Within DD-PBE0 on HSE06 geometries, the vacancy–Sb complex (V_{Ge}–Sb_{Ge}) in Ge-I (at the measured lattice, charge 0, spin 1/2, about Cs symmetry, nucleus: Sb with 3 Ge at 2.64 to 2.66 Å, part of the defect, 3.56 Å from the atom with the most spin) (remark: the isotropic part lacks core polarization) is found to have an isotropic HFCC a_iso of antimony-121 of 183 MHz and a ¹²¹Sb dipolar hyperfine coupling T (A∥ = a_iso + 2T) of -5.92 MHz.
Within r²SCAN on HSE06 geometries, La-site Sb (Sb_{La}) in hexagonal La₂O₃ (charge +1, spin 1/2, about C3v symmetry, nucleus: Sb with 4 O at 1.99 Å, part of the defect and with the most spin) (remark: this charge is never the stable one; the isotropic part lacks core polarization; in a test radical the isotropic part was over 25% off the all-electron value) is found to have an isotropic HFCC a_iso of antimony-121 of 7740 MHz and a ¹²¹Sb dipolar hyperfine coupling T (A∥ = a_iso + 2T) of 182 MHz.